Computed values

HSE06 run on ordered AlAs0.75Sb0.25 (space group I212121) finished: formation energy = -0.5 eV/atom
HSE06 run on CaRuCuSi2 (space group F222), F222 ordered phase (remark: doubtful: it includes the strain energy of another functional's geometry) finished: formation energy = -0.6 eV/atom
WC run on Cd2Sn2STe3 (space group P4/mmm) finished: formation energy = -0.3 eV/atom
PBEsol run on ordered Ti0.25Zr0.75Pt (space group Pmmm) finished: formation energy = -0.9 eV/atom
r²SCAN+rVV10 run on HfZrMoN2 (space group Cm) (remark: doubtful: it includes the strain energy of another functional's geometry) finished: formation energy = -1.5 eV/atom
PET-OMat-S (machine-learned potential) run on CsRbCa2As2 (space group P4mm) finished: formation energy = -0.8 eV/atom
RPA@PBEsol run on Co2CuAl (space group P4/mmm) (remark: doubtful: it includes the strain energy of another functional's geometry) finished: formation energy = -0.1 eV/atom
PBEsol run on BeCd3TeS3 (space group Amm2) finished: formation energy = -0.6 eV/atom
PBEsol run on InGa2Al3P6 (space group P3m1) finished: formation energy = -0.4 eV/atom
LDA run on Hf3PtSe8 (space group P-3m1) (remark: doubtful: it includes the strain energy of another functional's geometry) finished: formation energy = -1.1 eV/atom
MACE-MPA-0 (machine-learned potential) run on ErAgIn (space group P-62m) finished: formation energy = -0.4 eV/atom
SCAN run on BeCu2PbTe4 (space group I-4) (remark: doubtful: it includes the strain energy of another functional's geometry) finished: formation energy = -0.2 eV/atom